We ran WC on ZnCdSe2 in P4/mmm and found that its density of states within about 0.2 eV of the Fermi energy is 0.309 states/eV per atom and its average electron speed at the Fermi level is 3.809 10⁵ m/s.
We ran r2SCAN+SOC on ordered Ti1.5Hf0.5In in P4/mmm and found that its density of states within about 0.2 eV of the Fermi energy is 0.856 states/eV per atom.
When Cu7Al in Fm-3m is calculated with HSE06 hybrid DFT, the density of states within about 0.2 eV of the Fermi energy is 0.172 states/eV per atom.
We ran DFT-LDA on SrYGa in I4/mmm and found that its density of states within about 0.2 eV of the Fermi energy is 0.431 states/eV per atom.
We ran optB86b-vdW on Pb2Ge3 in C2/m and found that its density of states within about 0.2 eV of the Fermi energy is 0.172 states/eV per atom.
When ScHfZr2 in P4/mmm is calculated with HISS+SOC, the density of states within about 0.2 eV of the Fermi energy is 1.128 states/eV per atom and the average electron speed at the Fermi level is 2.592 10⁵ m/s.
When Pd4Se in P-42_1c is calculated with GGA-PBEsol, the density of states within about 0.2 eV of the Fermi energy is 0.458 states/eV per atom.
When BAl3P3Sb in Pmm2 is calculated with AM05, the density of states within about 0.2 eV of the Fermi energy is 0.151 states/eV per atom.